{"formula": "CH3CH2CH2* dissociation to CH3CH2CH* + H* at the (100) surface of iridium", "xc": "RPBE//rev-vdW-DF2", "activation barrier from the adsorbed reactant [eV]": 0.18}
{"formula": "dissociation of adsorbed Rh(CH2CHCH2)(CO)2 into adsorbed Rh(CH2CHCH)(CO)2 and H on CO-precovered Rh(211) (7.5 CO per nm²)", "case": "simulation cell of 1.07 nm² in the surface plane", "xc": "r2SCAN+rVV10//rev-vdW-DF2", "remark": "the same calculation in rev-vdW-DF2 missed its lab check on clean surfaces' barriers; the layer rearranges into a higher form than its reference, and a lower one may exist; the barrier may be too high, as the path starts above the reactants' lowest state; the slab's lower magnetic state isn't used", "activation barrier from the adsorbed reactant [eV]": 0.88}
{"formula": "reaction (CH3)2NNH2* → N(CH3)2* + NH2* on Ru(0001) precovered with 3.1 Me-amd per nm²", "case": "1.59 nm² cell, Me-amd: N,N'-dimethylacetamidinate", "xc": "RPBE//rev-vdW-DF2", "remark": "the barrier may be too high, as the path starts above the reactants' lowest state; the reactant is unbound in this method, so this means little", "activation barrier from the adsorbed reactant [eV]": 1.38}
{"formula": "dissociation of adsorbed MoO2F2 into adsorbed MoOF2 and O on C2H5-precovered Mo(110) (3.6 C2H5 per nm²)", "case": "simulation cell of 1.12 nm² in the surface plane", "xc": "r2SCAN+rVV10//rev-vdW-DF2", "remark": "the same calculation in rev-vdW-DF2 missed its lab check on clean surfaces' barriers; the layer rearranges into a higher form than its reference, and a lower one may exist", "activation barrier from the adsorbed reactant [eV]": 0.27, "energy of the transition state relative to the gas-phase reactant [eV]": -4.18}